Al(C<sub>2</sub>H<sub>5</sub>)F on the Al-terminated (100) surface of NiAl | rev-vdW-DF2 | shortest Al-Al bond length at the adsorbate/surface interface: 2.71 Å | shortest F–Al bond length between adsorbate and surface: 1.83 Å | internal Al-C bond length of the adsorbate: 1.97 Å | internal C-H bond length of the adsorbate: 1.10 Å | C–C bond length in the adsorbate: 1.54 Å | internal Al-F bond length of the adsorbate: 1.90 Å
Al(CH<sub>3</sub>CH(CH<sub>2</sub>)CH<sub>3</sub>)(CH<sub>3</sub>) adsorbed on Al-terminated D0₂₃-ZrAl<sub>3</sub>(110) | rev-vdW-DF2 (remark: some starts fell apart, so it may be short-lived) | shortest Al-Al bond length at the adsorbate/surface interface: 2.66 Å | shortest Al–Zr bond length between adsorbate and surface: 2.80 Å | shortest C–Al bond length between adsorbate and surface: 2.22 Å | longest Al-C bond length in the adsorbate: 2.20 Å | longest intra-adsorbate C-C bond length: 1.54 Å
adsorbed AlH(CH<sub>3</sub>) on the Al-terminated (001) surface of θ-CuAl<sub>2</sub> with a 1-dimethylamino-2-propoxide (dmap) precoverage of 2.2 per nm², 1.83 nm² cell, dmap: 1-dimethylamino-2-propoxide | rev-vdW-DF2 (remark: the surface itself rearranges) | shortest Al-Al bond length at the adsorbate/surface interface: 2.62 Å | shortest H–Al bond length between adsorbate and surface: 1.77 Å | internal Al-C bond length of the adsorbate: 1.99 Å | internal C-H bond length of the adsorbate: 1.10 Å | internal Al-H bond length of the adsorbate: 1.74 Å
atomic Al adsorbed on Al/Cu-terminated η2-CuAl(001) (axes b < c < a) | rev-vdW-DF2 | shortest Al-Al bond length at the adsorbate/surface interface: 2.61 Å | shortest Al–Cu bond length between adsorbate and surface: 2.70 Å